DFT results

* MnPSe4 in P-1: rVV10 density of states within about 0.4 eV of the Fermi level 0.351 states/eV per atom, spin polarisation near the Fermi level -12.67 %, highest zone-centre vibration of the computed cell 337.4 cm⁻¹, largest spin moment on one atom 2.581 μB
* LiAgAl2Se4 in I-4: HSE06 (remark: without LO-TO splitting) highest zone-center phonon frequency 370 cm⁻¹